Zn(Cr₀.₂₅Fe₀.₇₅)₂O₄ in Fd3̄m, substitutionally disordered alloy | r2SCAN+U | ΔHf -1.8 eV/atom
LiBH₄·H₂O in P2₁/c | r2SCAN+rVV10 | ΔHf -0.6 eV/atom
CaV0.375Ti0.625O3 in Pnma, random alloy | r2SCAN+U | ΔHf -3.3 eV/atom
SnTe₀.₂₃₃Sb₀.₇₆₇ in Fm3̄m, substitutionally disordered alloy | r2SCAN+rVV10 (remark: The cell didn't keep the structure that is given, since the atoms of one kind of site moved 0.16 Å together and it was strained by 5%, so its values are those of a distorted form) | ΔHf -0.1 eV/atom
wurtz-stannite Cu₂ZnSiS₄ | DFT (r2SCAN) | ΔHf -0.7 eV/atom
In₂Te in P3̄m1 | r2SCAN+rVV10 | ΔHf -0.3 eV/atom [experiment: In2Te (orthorhombic, Pnnm): formation enthalpy -79.9 kJ/mol (298 K)]
InAlSb (88.9% In) in F4̄3m, substitutionally disordered alloy | r2SCAN+rVV10 | ΔHf -0.2 eV/atom
Nb3TeI7 in P63mc | r2SCAN+rVV10 | ΔHf -0.7 eV/atom
LaRu2As2 in I4/mmm | DFT (r2SCAN) | ΔHf -0.9 eV/atom
Cd0.938V0.062S in P63mc, random alloy | r2SCAN+rVV10 | ΔHf -0.8 eV/atom
Sr₄Ir₀.₇₅Pd₀.₂₅O₆ in R3̄c, substitutionally disordered alloy | DFT (r2SCAN) | ΔHf -2.5 eV/atom
Rb₄B₉S₉ in P1̄ | DFT (r2SCAN) | ΔHf -0.9 eV/atom
CdZnSe (11.4% Cd) in P6₃mc, substitutionally disordered alloy | r2SCAN+rVV10 | ΔHf -0.8 eV/atom
AgIn₀.₃₅Ga₀.₆₅Te₂ in I4̄2d, substitutionally disordered alloy | r2SCAN+rVV10 | ΔHf -0.3 eV/atom
AgIn(Te₀.₉S₀.₁)₂ in I4̄2d, substitutionally disordered alloy | r2SCAN+rVV10 | ΔHf -0.3 eV/atom
As₂S₀.₇₅Se₂.₂₅ in P2₁/c, substitutionally disordered alloy | r2SCAN+rVV10 | ΔHf -0.1 eV/atom
Cu₂ZnSiSe₃S in Pmn2₁, substitutionally disordered alloy | DFT (r2SCAN) | ΔHf -0.5 eV/atom
SrAg₀.₇₃₃Cu₀.₂₆₇SF in P4/nmm, substitutionally disordered alloy | DFT (r2SCAN) (remark: The cell didn't keep the structure that is given, since its atoms moved up to 1.4 Å from their sites, so its values are those of a distorted form) | ΔHf -2.3 eV/atom
Sn₀.₆₁₉Ti₀.₃₈₁O₂ in P4₂/mnm, substitutionally disordered alloy | DFT (r2SCAN) | ΔHf -2.4 eV/atom
BaSrO (36.9% Ba) in Fm3̄m, substitutionally disordered alloy | DFT (r2SCAN) | ΔHf -2.9 eV/atom
Ba₂BiIrO₆ in P1̄ | DFT (r2SCAN) | ΔHf -1.9 eV/atom
LuV0.125Ni0.875O3 in Pnma, random alloy | r2SCAN+U | ΔHf -2.6 eV/atom
Fe2InO4 in C2/m | r2SCAN+U | ΔHf -1.7 eV/atom
Nb₂NiSe₂S₄ in C2/m | r2SCAN+rVV10 | ΔHf -0.9 eV/atom
rock salt SnSe | r2SCAN+rVV10 | ΔHf -0.4 eV/atom [experiment: SnSe (Pnma): formation enthalpy -21.5 kcal/mol (298 K)]
AgIn(Se₀.₇₅S₀.₂₅)₂ in I4̄2d, substitutionally disordered alloy | r2SCAN+rVV10 | ΔHf -0.5 eV/atom
Sr₂Ir₂GaGe in P4mm | DFT (r2SCAN) | ΔHf -0.6 eV/atom
Nb₃Te₀.₇₅Sn₀.₂₅ in Pm3̄n, substitutionally disordered alloy | DFT (r2SCAN) | ΔHf -0.3 eV/atom
beta-Ge3N4 in P63/m | DFT (r2SCAN) | ΔHf -0.2 eV/atom [experiment: Ge3N4 (phase not stated): formation enthalpy -65.3 kJ/mol (298 K)]
HgCdAsBr in Pmma | r2SCAN+rVV10 | ΔHf -0.4 eV/atom
Zn(V₀.₂₅Cr₀.₇₅)₂O₄ in Fd3̄m, substitutionally disordered alloy | r2SCAN+U | ΔHf -2.3 eV/atom
Ni₀.₂₅Pd₀.₇₅Ge in Pnma, substitutionally disordered alloy | DFT (r2SCAN) | ΔHf -0.4 eV/atom